DFT results

| compound | system | method | length of the new Mo-N bond in the product [Å] |
|---|---|---|---|
| NH-terminated TiN(111) (a full NH monolayer on the sites of the next N layer) | reaction N-H* + MoOCl4 → N-MoOCl3* + HCl, A = 0.93 nm² per cell | r2SCAN+rVV10 | 2.22 |